Computed values

Compound  Symmetry  Case  Method  Remark  Result
C-type O$_{3}$Y$_{2}$  -  Bi substitutional on Y, charge -3, spin 1/2, on the Y site with 6 O at a mean 2.28 Å, about C1 symmetry, nucleus: O with 3 Y at 2.10 to 2.27 Å, 3.2 Å from the atom with the most spin  PBEsol on HSE06 geometries  this charge is never the stable one  isotropic ¹⁷O HFCC -7.80 MHz; ¹⁷O dipolar hyperfine coupling T (A∥ = a$_{iso}$ + 2T) -4.14 MHz; C$_{Q}$(¹⁷O) -1.26 MHz; net spin within the atom's Voronoi cell 0.041 electrons
antiferrodistortive O$_{3}$SrTi  -  Ru substitutional on Ti, charge +2, spin 1, about C1 symmetry, nucleus: O with 1 Ti at 1.96 Å, 1 Ru at 1.97 Å and 2 Sr at 2.72 to 2.76 Å, 1.97 Å from the atom with the most spin  r²SCAN on HSE06 geometries  some of the distortion may be the host's own; in a test radical the isotropic part was over 25% off the all-electron value  isotropic ¹⁷O HFCC -3.93 MHz; ¹⁷O dipolar hyperfine coupling T (A∥ = a$_{iso}$ + 2T) 3.51 MHz
monoclinic ZrO2  P21/c  vanadium (V, which isn't a vacancy) on Zr's site, charge -2, spin 3/2, about C1 symmetry, nucleus: O with 3 Zr at 2.10 to 2.23 Å and 1 V at 2.26 Å, 2.26 Å from the atom with the most spin  DFT-HSE06  -  isotropic ¹⁷O HFCC -1.54 MHz; ¹⁷O dipolar hyperfine coupling T (A∥ = a$_{iso}$ + 2T) 0.58 MHz; C$_{Q}$(¹⁷O) 0.42 MHz; EFG asymmetry parameter η 0.39; net spin within the atom's Voronoi cell 0.031 electrons; site-projected net spin of p character (PAW sphere) 0.004 electrons
theta-Al$_{2}$O$_{3}$  -  H-vacancy pair (H$_{i}$–V$_{O}$), charge 0, spin 1/2, on the O site with 3 Al at a mean 1.79 Å, about Cs symmetry, nucleus: O with 4 Al at 1.80 to 2.01 Å, 3.43 Å from the atom with the most spin, mean of 2 alike  PBEsol on HSE06 geometries  this charge is never the stable one  isotropic ¹⁷O HFCC -13.0 MHz; ¹⁷O dipolar hyperfine coupling T (A∥ = a$_{iso}$ + 2T) -2.11 MHz; C$_{Q}$(¹⁷O) -1.06 MHz; net spin within the atom's Voronoi cell 0.014 electrons
monoclinic HfO$_{2}$  -  Ba substitutional on Hf, charge -1, spin 1/2, about C1 symmetry, nucleus: O with 2 Hf at 2.00 to 2.06 Å, 1 O at 2.04 Å and 1 Ba at 2.45 Å, 2.04 Å from the atom with the most spin  r²SCAN on HSE06 geometries  this charge is never the stable one; in a test radical the isotropic part was over 25% off the all-electron value  isotropic ¹⁷O HFCC -84.1 MHz; ¹⁷O dipolar hyperfine coupling T (A∥ = a$_{iso}$ + 2T) -71.3 MHz
bixbyite In$_{2}$O$_{3}$  Ia$\bar{3}$, No. 206  Zn-N pair (Zn$_{In}$–N$_{O}$), charge -1, spin 1/2, on the In site with 6 O at a mean 2.19 Å, about C1 symmetry, nucleus: O with 3 In at 2.13 to 2.22 Å and 1 Zn at 2.20 Å, 2.92 Å from the atom with the most spin  PBEsol on HSE06 geometries  -  isotropic ¹⁷O HFCC -5.92 MHz; ¹⁷O dipolar hyperfine coupling T (A∥ = a$_{iso}$ + 2T) -5.29 MHz; C$_{Q}$(¹⁷O) 1.61 MHz; net spin within the atom's Voronoi cell 0.030 electrons
B1 MgO  -  F-B pair (F$_{O}$–B$_{Mg}$), charge -1, spin 1/2, about Cs symmetry, nucleus: O with 6 Mg at 2.09 to 2.13 Å, 3.02 Å from the atom with the most spin, mean of 2 alike  DFT-HSE06  -  isotropic ¹⁷O HFCC -15.7 MHz; ¹⁷O dipolar hyperfine coupling T (A∥ = a$_{iso}$ + 2T) -1.65 MHz; C$_{Q}$(¹⁷O) 0.35 MHz; EFG asymmetry parameter η 0.83; net spin within the atom's Voronoi cell 0.012 electrons; integrated s spin density inside the atomic PAW sphere 0.002 electrons
alpha-quartz GeO$_{2}$  P3$_{1}$21, No. 152  N-Al pair (N$_{O}$–Al$_{Ge}$), charge 0, spin 1, about C1 symmetry, nucleus: O with 1 Al at 1.71 Å and 1 Ge at 1.71 Å, 2.82 Å from the atom with the most spin  DD-PBE0 on HSE06 geometries  -  isotropic ¹⁷O HFCC -3.46 MHz; ¹⁷O dipolar hyperfine coupling T (A∥ = a$_{iso}$ + 2T) -1.90 MHz; C$_{Q}$(¹⁷O) -5.99 MHz; net spin within the atom's Voronoi cell 0.019 electrons
α-quartz O$_{2}$Si  -  Na-N pair (Na$_{i}$–N$_{O}$), charge -1, spin 1/2, about C1 symmetry, nucleus: O with 2 Si at 1.63 Å, 4.08 Å from the atom with the most spin  PBEsol on HSE06 geometries  this charge is never the stable one  isotropic ¹⁷O HFCC -16.2 MHz; ¹⁷O dipolar hyperfine coupling T (A∥ = a$_{iso}$ + 2T) -0.61 MHz; C$_{Q}$(¹⁷O) -5.13 MHz; net spin within the atom's Voronoi cell 0.021 electrons
tetragonal HfO$_{4}$Si  I4$_{1}$/amd, No. 141  H-Y pair (H$_{i}$–Y$_{Hf}$), charge -1, spin 1/2, about C1 symmetry, nucleus: O with 1 Si at 1.65 Å and 2 Hf at 2.13 to 2.20 Å, 2.11 Å from the atom with the most spin  PBEsol on HSE06 geometries  this charge is never the stable one  isotropic ¹⁷O HFCC -31.3 MHz; ¹⁷O dipolar hyperfine coupling T (A∥ = a$_{iso}$ + 2T) -8.91 MHz; net spin within the atom's Voronoi cell 0.053 electrons
rutile (O$_{2}$Ti)  -  Os substitutional on Ti, charge -1, spin 1/2, about C2h symmetry, nucleus: O with 3 Ti at 1.92 to 2.03 Å, 4.09 Å from the atom with the most spin, mean of 4 alike  r²SCAN on HSE06 geometries  in a test radical the isotropic part was over 25% off the all-electron value  isotropic ¹⁷O HFCC -0.42 MHz; ¹⁷O dipolar hyperfine coupling T (A∥ = a$_{iso}$ + 2T) -0.28 MHz
rutile SnO2  P42/mnm  N on O's site next to Sb on Sn's site, charge +1, spin 1/2, about Cs symmetry, nucleus: O with 1 Sb at 2.01 Å and 2 Sn at 2.09 to 2.13 Å, 2.62 Å from the atom with the most spin  r²SCAN on HSE06 geometries  in a test radical the isotropic part was over 25% off the all-electron value  isotropic ¹⁷O HFCC 5.35 MHz; ¹⁷O dipolar hyperfine coupling T (A∥ = a$_{iso}$ + 2T) -1.73 MHz
zinc-blende GaAs  F-43m  O on As's site next to S on As's site, charge +1, spin 1/2, about Cs symmetry, nucleus: O with 3 Ga at 2.01 Å, part of the defect, 3.01 Å from the atom with the most spin  DFT-HSE06  this charge is never the stable one  isotropic ¹⁷O HFCC -84.7 MHz; ¹⁷O dipolar hyperfine coupling T (A∥ = a$_{iso}$ + 2T) -6.92 MHz; C$_{Q}$(¹⁷O) 7.00 MHz; EFG asymmetry parameter η 0.01; net spin within the atom's Voronoi cell 0.077 electrons; integrated s spin density inside the atomic PAW sphere 0.009 electrons
ordered Hf$_{0.5}$Zr$_{0.5}$O$_{2}$  Pc, No. 7  La-La pair (La$_{Zr}$–La$_{Hf}$), polar orthorhombic phase, Hf and Zr in alternate (001) planes, charge -1, spin 1/2, about C1 symmetry, nucleus: O with 2 Hf at 2.07 to 2.11 Å and 1 Zr at 2.16 Å, 2.68 Å from the atom with the most spin  PBEsol on HSE06 geometries  this charge is never the stable one; the defect's images may have set the spin's place  isotropic ¹⁷O HFCC -4.90 MHz; ¹⁷O dipolar hyperfine coupling T (A∥ = a$_{iso}$ + 2T) -10.3 MHz; C$_{Q}$(¹⁷O) 0.74 MHz; net spin within the atom's Voronoi cell 0.065 electrons
InGaZnO4  P2/m  Re on Ga's site, Ga and Zn ordered in rows, charge +2, spin 1, about Cs symmetry, nucleus: O with 1 Re at 1.96 Å and 3 In at 2.25 to 2.31 Å, 1.96 Å from the atom with the most spin  DFT-HSE06  -  isotropic ¹⁷O HFCC -2.33 MHz; ¹⁷O dipolar hyperfine coupling T (A∥ = a$_{iso}$ + 2T) 4.85 MHz; C$_{Q}$(¹⁷O) -2.51 MHz; EFG asymmetry parameter η 0.00; net spin within the atom's Voronoi cell 0.117 electrons; integrated s spin density inside the atomic PAW sphere 0.001 electrons
zircon (O$_{4}$SiZr)  -  vacancy-La pair (V$_{O}$–La$_{Zr}$), charge 0, spin 1/2, about Cs symmetry, nucleus: O with 1 Si at 1.61 Å and 2 Zr at 2.15 to 2.31 Å, 1.61 Å from the atom with the most spin, mean of 2 alike  r²SCAN on HSE06 geometries  this charge is never the stable one; in a test radical the isotropic part was over 25% off the all-electron value  isotropic ¹⁷O HFCC -34.7 MHz; ¹⁷O dipolar hyperfine coupling T (A∥ = a$_{iso}$ + 2T) -10.2 MHz